| Formula | Case | Method | Remark | Barrier height ΔE‡ referenced to the adsorbed reactant state [eV] | Energy of the transition state with respect to the infinitely separated reactants [eV] | E(TS) − E(adsorbed products) [eV] | Largest energy rise from any state to any later state along the reaction coordinate, including product desorption [eV] |
|---|---|---|---|---|---|---|---|
| Si(111) with a monolayer of hydrogen (one H bound to each top Si) | reaction Si-H* + SiH3(NiPr2) → Si-SiH3* + HNiPr2 (ligand exchange on a hydrogen-ended surface), in-plane supercell area of 1.15 nm² | rev-vdW-DF2//r²SCAN+rVV10 | not checked against measurements; a lower path may exist | 0.98 | 0.54 | 0.92 | 0.98 |